Computed values

TiWIr6 in P-6m2 / PBEsol / incompressibility 357 GPa
strontium hexaboride (SrB6) in Pm-3m / PET-MAD-S 1.6 (machine-learned potential) / incompressibility 132 GPa
GaAl6NP6 in Cm / MACE-MPA-0 (machine-learned potential) / incompressibility 100 GPa
titanium (Ti) in Fm-3m / PBEsol / incompressibility 115 GPa; vs experiment: Ti (phase not stated): bulk modulus = 109 GPa (120 K)
Rb2GeBr4 in I4/mmm / PET-MAD-S 1.6 (machine-learned potential) / incompressibility 18 GPa
RhCu2Al4 in Cmmm / MACE-MPA-0 (machine-learned potential) / incompressibility 138 GPa
Cu3Li in Pm-3m / PBEsol / incompressibility 108 GPa
SrAgTeF in P4/nmm / r2SCAN / incompressibility 52 GPa
SrLa2HfO6 in R-3 / PBEsol / incompressibility 99 GPa
Rb2Sn2AsBi in P3m1, on the lattice of Rb2Sn2SbBi / r2SCAN / incompressibility 17 GPa
Ta6TiRu in I4/mmm / PET-MAD-S 1.6 (machine-learned potential) / incompressibility 154 GPa
InAt in Fm-3m / LDA / incompressibility 21 GPa
Sc3Ir2Ag3 in P-62m / SevenNet-l3i5 (machine-learned potential) / incompressibility 112 GPa
YScAu2Pb2 in P3m1 / PET-MAD-S 1.6 (machine-learned potential) / incompressibility 73 GPa
Ca2MnBiO6 in C2/m / MACE-MPA-0 (machine-learned potential) / incompressibility 112 GPa
LiAl2B6 in P6/mmm / PET-OMAD-S (machine-learned potential) / incompressibility 176 GPa